{"formula": "elementary step POF3* + * → PF3* + O* on Pt(111)", "xc": "RPBE//rev-vdW-DF2", "remark": "the barrier may be too low, as DFT didn't follow the whole path; the reactant is unbound in this method, so this means little", "activation barrier from the adsorbed reactant [eV]": 1.17}